Computed values

According to rev-vdW-DF2+U, EuInAlGe2 in P3m1 (remark: doubtful) has a DOS near EF (about ±0.2 eV) of 0.167 states/eV per atom. At the HSE06+D3(BJ) level, SnGe2S5Te in P1 (lattice parameters set to Hf2SnS5Te values) shows a theoretical minimum vertical band gap of 1.107 eV.